Computed values

With r²SCAN on HSE06 geometries, we obtain for Si on Hf's site next to interstitial H in HfO2 (Pca21) (charge 0, spin 1/2, about C1 symmetry, nucleus: O with 3 Hf at 2.06 to 2.13 Å, 2.78 Å from the atom with the most spin) (remark: this charge is never the stable one; the electron may be partly the host's own; in a test radical the isotropic part was over 25% off the all-electron value) a ¹⁷O Fermi contact term of -21.0 MHz and an anisotropic ¹⁷O hyperfine coupling constant b (A∥ = a + 2b) of -3.90 MHz.